DFT results

[BLYP] In2CN2O2 (space group P63/mmc): mean electron mass = 0.43 m_e
[DFT (PBEsol)] KHf2PbS6 (space group No. 15): computed band gap = 0.00 eV
[DFT (PBEsol)] Fe3CoPt2Ni2 (space group No. 47), ε_[100] = +1.5%, uniaxial: lattice constant a = 3.709 Å, lattice constant b = 3.654 Å, lattice constant c = 7.127 Å, density = 12.62 g/cm³, mean distance to the nearest neighbour = 2.545 Å, shortest distance from Fe to its first shell of neighbours = 2.532 Å
[PET-MAD-S 1.6 (machine-learned potential)] NbRu4Al3 (space group No. 65): volume = 14.0 Å³/atom
[DFT (r2SCAN)] BaPbSnO4 (space group No. 36): hole mass (harmonic mean over directions) = 1.360 m_e
[r2SCAN+D3(BJ)] Pt2S3Te (space group No. 156): volume = 20.0 Å³/atom
[r2SCAN0] MgBeZn2Te4 (space group No. 156): computed smallest direct gap = 3.641 eV
[PBEsol+D3(BJ)] body-centered cubic Ag3PO4 (remark: doubtful: the gap is so narrow that the bands may be crossed or inverted): computed band gap = 0.12 eV